Calculated properties

[r2SCAN+rVV10 on r2SCAN geometries] bare Mo(110) surface, one impact of a neutral 50 eV Ar atom, incident along the normal, aimed at a point 0.1 Å from the highest Mo atom, on a line that passes 0.10 Å from Mo at the top and 1.47 Å from Mo 2.1 Å below the top, slab at 0 K (remark: not checked against measurements; not converged with the k-mesh; one trajectory, not a mean): residual energy change ΔE (relaxed slab and departed species at rest minus unperturbed slab and free projectile) = 3.07 eV
[HISS] zinc blende GaAs, As-H pair (As_{Ga}–H_{i}), net spin 0 μB at charge +1 and 1 μB at charge 0, in a metastable form at charge +1 (remark: one charge is never the lowest (negative U); such values missed their lab check): structural relaxation energy of the q = +1 state from the atomic positions of the q = 0 state = 0.14 eV, Huang–Rhys S of the final charge state +1 after a vertical transition at the geometry of charge state 0 = 6.7, effective vibrational quantum ħΩ at charge +1 along the generalized coordinate Q between charge states +1 and 0 = 21 meV, structural relaxation energy of the q = 0 state from the atomic positions of the q = +1 state = 0.15 eV, Huang–Rhys S of the final charge state 0 after a vertical transition at the geometry of charge state +1 = 7.0, effective vibrational quantum ħΩ at charge 0 along the generalized coordinate Q between charge states +1 and 0 = 21 meV
[r2SCAN+rVV10] bare Ru(0001) surface, band of the C-H stretch of CH3 bonded to N (the highest in wavenumber of 3 such; 2 modes per cell) at the reacting site after the step SiMe3* → SiMe2* + Me* (earlier: SiMe3(NMe2) dissociates at its bond to NMe2), 1.0 nm² cell (remark: such values missed their lab check in r2SCAN+rVV10; the product may have lower forms): intensity-weighted band centre (harmonic) = 2973 cm-1, anharmonicity-corrected wavenumber (Morse model) = 2825 cm-1, vibrational wavenumber in the harmonic approximation with hydrogen exchanged for deuterium = 2179 cm-1
[PBEsol on rescaled r2SCAN geometries] Pd2Al3 (P-3m1), freestanding 0.44-nm-diameter nanowire oriented along the [10-10] direction, 7 atoms per repeat, as Al4Pd3 (remark: not checked against measurements; partly reconstructed from the ideal cut; run without spin, though it may be magnetic): energy ΔE above the bulk crystal at T = 0 K with Pd metal as the reservoir for atoms in excess of stoichiometry = 1.470 eV atom⁻¹, excess energy normalised by nominal surface area (T = 0 K, extra atoms referred to palladium metal) = 1.64 J/m2
[r²SCAN] amorphous oxide of In and Ga in the atomic ratio 1:5, O atom (bonded to 1 In and 3 Ga at 1.92 to 2.27 Å), defect-free, quenched sample 7 (remark: such values missed their lab check; a learned potential made the glass): C_Q (e²qQ/h) of ¹⁷O = -1.88 MHz, electric-field-gradient (EFG) asymmetry η = 0.22
[transition-state theory on r2SCAN+rVV10] otherwise clean germanium (001)-(2×1) surface, reaction CH3* → CH2* + H* (decomposition of an adsorbed fragment; the group's H moves to a surface Ge atom that is bonded to its site, and its C atom bonds to a surface Ge atom that is bonded to its site) at neighbouring atoms of two dimers in one row (Ge-CH3 and Ge-H), 2.56 nm² cell (remark: this method missed its lab check on barriers): log10 of the rate constant in s⁻¹ at 300 °C = -2.8, log10 of the rate constant in s⁻¹ at 400 °C = -0.6, log10 of the rate constant in s⁻¹ at 500 °C = 1.1
[HSE06 on r2SCAN geometries] amorphous In-Ga oxide (In:Ga = 1:2), Ga atom (bonded to 4 O at 1.85 to 1.88 Å) (the higher in coupling of 2 such), defect-free, quenched sample 3 (remark: such values missed their lab check; a learned potential made the glass): C_Q(⁷¹Ga) = 17.1 MHz
[HSE06] zinc substituting for silicon near the interface of amorphous SiO2 on amorphous InGaZnO4, 5.3 Å into the amorphous SiO2 from interface 1, at a site bonded to 4 O (remark: one site in one model; this method missed its lab check): isotropic part of the 17O hyperfine tensor at the atom with the largest spin, charge state -1 = -25.5 MHz
[r2SCAN on HSE06 geometries] 4H-SiC, Mg-P pair (Mg_{Si}–P_{Si}), 4H polytype, charge +1, spin 1, on the quasi-cubic site of Si and the quasi-cubic site of Si, about C1 symmetry, nucleus: Si with 4 C at 1.85 to 1.88 Å, 1.85 Å from the atom with the most spin: spin-up minus spin-down electron count in the atom's Voronoi cell = 0.000 electrons
[r2SCAN on HSE06 geometries] diamond (C), Sn-vacancy pair (Sn_{C}–v_{C}), charge -1, spin 1/2, about C2h symmetry, nucleus: C with 4 C at 1.52 to 1.55 Å, 2.4 Å from the atom with the most spin, mean of 4 alike: spin-up minus spin-down electron count in the atom's Voronoi cell = 0.013 electrons
[harmonic transition-state theory on r2SCAN+rVV10//rev-vdW-DF2] reaction Co(Me-amd)2* → Co(CH3NC(CH2)NCH3)(Me-amd)* + H* on Si-terminated CoSi2(111) precovered with 6.1 I per nm², 1.49 nm² cell, Me-amd: N,N'-dimethylacetamidinate (remark: the same calculation in rev-vdW-DF2 missed its lab check on clean surfaces' barriers; the surface itself rearranges; the search may have missed a lower arrangement of the layer; may be too fast, as any rise to the separated fragments isn't counted; may be bound too weakly, as this method favours another spin): log₁₀ of the reaction probability per gas-surface collision at 300 °C, without blocking by the layer = -14.8
[LAK on r2SCAN geometries] amorphous oxide of Ga and Zn in the atomic ratio 2:1, O atom (bonded to 2 Ga and 1 Zn; 3.57 Å from the defect) at interstitial H (charge -1; as a hydroxyl; nearest metals Ga at 2.4 Å, Zn at 2.7 Å, Ga at 2.8 Å, Ga at 3.0 Å and Ga at 3.0 Å) (remark: such values missed their lab check; a learned potential made the glass; metals trap two of the electrons): C_Q (e²qQ/h) of ¹⁷O = 4.22 MHz
[PBE0-D3(BJ)//ωB97X-D3(BJ)] gas-phase dissociative ionization e⁻ + PtCl2(PMe3) → PtCl(PMe3)⁺ + Cl + 2 e⁻ (remark: not checked against measurements): thermochemical threshold at 0 K = 10.95 eV
[r²SCAN] amorphous In2O3 (a-In2O3), In atom (bonded to 5 O; to 6 O without the defect; 3.42 Å from the defect) at interstitial H (charge -1; as a hydroxyl; nearest metals In at 2.5 Å, In at 2.7 Å, In at 2.8 Å, In at 2.9 Å and In at 2.9 Å) (remark: not checked against measurements; a learned potential made the glass; it may ionize in a larger cell; metals trap two of the electrons, and in HSE06 such forms are almost never as stable as charge +1; includes a lasting rearrangement of the glass; without the cell's charged background, about 0.2 eV higher per unit of positive charge; with the core hole its sign may differ): In 1s binding energy shift in the initial-state approximation, relative to the In mean in the pristine film = 0.00 eV, initial-state indium 1s core-electron binding energy minus that of the same atom without the defect = -0.07 eV
[r2SCAN+rVV10] OH-terminated m-HfO2(-111) (terminal OH: 2.3 nm⁻², bridging OH: 2.3 nm⁻²), surface Hf atom (bonded to 6 O, and to N of the adsorbate; 1.8 Å below the adsorbate-free surface's top heavy atom) beside intact adsorbed MeNH2, coverage 0.76 per nm²: smallest bond length d(Hf–O) = 2.07 Å, maximum Hf–O bond length = 2.24 Å, length of the Hf-N bond to the adsorbed species = 2.35 Å
[r2SCAN+rVV10] unsupported 6-cation-layer ZrO2 (-111) slab cleaved from the monoclinic P21/c phase, bare, doped with 1 Al for Zr and 1 interstitial H per 44 Å² cell, dopants in the outermost cation layer (remark: not checked against measurements): mean doping-induced bond-vector change in cation layer 1 from the dopant-side face = 0.39 Å, mean doping-induced bond-vector change in cation layer 2 from the dopant-side face = 0.18 Å, mean doping-induced bond-vector change in cation layer 3 from the dopant-side face = 0.07 Å, mean doping-induced bond-vector change in cation layer 4 from the dopant-side face = 0.04 Å, mean doping-induced bond-vector change in cation layer 5 from the dopant-side face = 0.02 Å, mean doping-induced bond-vector change in cation layer 6 from the dopant-side face = 0.01 Å
[ωB97X-D3(BJ)] the transition state of the gas-phase protolysis MoClF5 + HCl → MoCl2F4 + HF, singlet path: length of the breaking Mo–F bond = 2.07 Å, MBO of the breaking Mo–F bond = 0.53, length of the breaking H–Cl bond = 1.46 Å, MBO of the breaking H–Cl bond = 0.59, d(Mo–Cl) of the forming bond = 2.68 Å, Mayer bond order between the bond-forming Mo and Cl atoms = 0.64
[harmonic transition-state theory on rev-vdW-DF2] the reaction Rh(acac)(CO)2* → Rh(CO)2* + acac* on Rh(211) precovered with 5.6 Al per nm², 1.78 nm² cell, acac: acetylacetonate (remark: this method missed its lab check on clean surfaces' barriers; the barrier may be too high, as the path starts above the reactants' lowest state; may be too fast, as any rise to the separated fragments isn't counted; further bonds break past the saddle): log10 of the reaction probability per gas-surface collision at 300 °C = 0.0
[r²SCAN] amorphous oxide of In and Zn in the atomic ratio 2:1, In atom (with a share of the trapped electrons; neighbours O at 2.08, 2.26, 2.26, 2.35 and 2.49 Å; nearest metal In at 3.02 Å; 2.81 Å from the defect) at interstitial H (charge -1; as a hydroxyl; nearest metals In at 2.6 Å, In at 2.8 Å, In at 2.8 Å, In at 2.8 Å and In at 3.2 Å) (remark: a learned potential made the glass; it may ionize in a larger cell; metals trap two of the electrons, and in HSE06 such forms are almost never as stable as charge +1; includes a lasting rearrangement of the glass): increase in s-electron count within the atomic sphere relative to the same atom without the defect = 0.04
[PBE0-D3(BJ)/SMD//B3LYP-D4 with no outer waters and a literature proton hydration energy] formation of the [Sn(H3SiO4)(OH)4(H2O)]⁻ anion by H⁺ release from aqueous [Sn(H3SiO4)(OH)3(H2O)2], ligand, in any protonation state: silicate (remark: the same calculation in ωB97M-V/SMD missed its lab check; the method's mean absolute error on like measurements is 4.1 log units): pK_a at 25 °C = 5.1
[harmonic transition-state theory on RPBE//rev-vdW-DF2] surface step HI_ads → H_ads + I_ads on tetragonal MoSi2(112) (Si-terminated) with 6.5 I per nm² preadsorbed, 1.24 nm² cell (remark: the surface itself rearranges; the layer has a lower arrangement that the search missed): log₁₀ of the forward rate constant kf (s⁻¹) at 200 °C = 2.3, log₁₀ of the forward rate constant kf (s⁻¹) at 300 °C = 4.0, log₁₀ of the forward rate constant kf (s⁻¹) at 400 °C = 5.2
[DD-PBE0 on HSE06 geometries] rutile TiO2 (P42/mnm), Mg-vacancy pair (Mg_{Ti}–v_{O}), charge -1, spin 1/2, about C1 symmetry: total spin population on the Mg atoms = 0.00 electrons, total spin population on the O atoms = 0.04 electrons, total spin population on the Ti atoms = 0.96 electrons
[HSE06 (partly with r2SCAN force constants) + T-matrix and Boltzmann transport] β-Ga2O3, W-on-Ga substitution (W_{Ga}), octahedral Ga site, charge +2, 1 unpaired electron, no free-carrier scattering, averaged over directions (remark: the same calculation in r2SCAN missed its lab check on dopants that give free carriers; the defect's scattering is probably a little low; leaves out scattering by the defect's spin or reorientation): 300 K lattice thermal conductivity at a defect density of 1E17 cm-3 = 16.2 W/m·K, phonon thermal conductivity at 300 K and a defect density of 1 × 10¹⁸ cm⁻³ = 16.2 W/m·K, phonon thermal conductivity at 300 K and a defect density of 1 × 10¹⁹ cm⁻³ = 15.7 W/m·K, κL at 300 K with 1 × 10²⁰ defects/cm³ = 12.9 W/m·K, lattice thermal conductivity κL (300 K, 1e21 defects/cm³) = 7.18 W/m·K
[CCSD(T)//ωB97X-D3(BJ)] gas-phase abstraction Cu(Me-amd) + H → Cu(CH3NC(CH2)NCH3) + H2, Me-amd: N,N'-dimethylacetamidinate (remark: the same calculation in ωB97M-V missed its lab check on activation energies; its basis overbinds saddles with such heavy atoms, so the barrier is probably too low): ΔH‡(298 K) relative to separated reactants on the doublet surface = 31.3 kJ/mol
[HSE06 on r2SCAN+rVV10 geometries] HfO2:Mg,Ta (6.25 and 12.5 cat%, respectively) in the monoclinic P21/c phase, stress-free, one quasi-random Hf26Ta4Mg2O64 cell (remark: not checked against measurements): E_HOMO − E_HOMO(polar Pca2_1 phase), anion-aligned = -0.19 eV, ΔE_CBM vs polar Pca21 phase (anion alignment) = -0.05 eV
[r2SCAN+rVV10] (0001)-oriented β-Si3N4 with 6.0 NH2 and 6.0 NH surface species per nm², band of the N-H stretch of hydrogen-bonded NH2 bonded to Hf and Si (one mode per cell) at the reacting site after the step N-H* + HfCl4 → N-HfCl3* + HCl, 1.5 nm² cell (remark: the product may have lower forms): mean bond distance of the stretching bonds = 1.026 Å, Cartesian force constant of the bonded pair projected onto the bond axis = 36.2 eV/Å², H···Cl hydrogen bond distance = 2.21 Å
[PBEsol on r2SCAN geometries] MoP (P-6m2), Fe migration by the interstitial mechanism: local magnetic moment on Fe in the most stable configuration = 0 μ_B
[HSE06] wurtzite GaN (P63mc), Be on Ga's site next to Mg on Ga's site, net spin 0 μB at charge 0 and 1 μB at charge -1 (remark: one charge is never the lowest (negative U); the spin is unsure): (0/-) thermodynamic transition level above the valence band edge = 0.31 eV, (0/-) thermodynamic transition level below the conduction band edge = 2.90 eV
[HISS] α-quartz SiO2, Al-As pair (Al_{Si}–As_{Si}), net spin 1 μB at charge +1 and 0 μB at charge 0: ΔQ (+1/0) = 2.15 amu^½ Å, maximum ionic displacement between the +1 and 0 charge states = 0.17 Å
[TASK] H interstitial near where Al2SiO5 meets the (0001) face of GaN, 3.9 Å into the GaN from interface 1, the Ga face, (0001), of GaN against Al2SiO5, bonded to 1 N at charge +1, bonded to 3 Ga at charge -1 (remark: one site in one model; the H stays a proton, with its electrons on the stack's own atoms; its depth differs with its charge; the same calculation in HSE06 missed its lab check): spacing of the (q/q−1) and (q+1/q) charge transition levels, U_eff = ε(q/q−1) − ε(q+1/q), at q = 0 = -1.66 eV
[binary-encounter-Bethe (BEB) theory on Hartree-Fock orbitals with an ωB97M-V threshold] gaseous Zr(NHtBu)(OMe)3, name: (tert-butylamido)trimethoxozirconium (remark: not checked against measurements): maximum total EI cross section = 29.5 Å², electron energy at the ionization cross section maximum = 82 eV
[HSE06 at r2SCAN's lattice] wurtzite AlN, Ga-N pair (Ga_{Al}–N_{i}), charge +1, Cs symmetry: nitrogen–nitrogen bond distance in the defect centre = 1.259 Å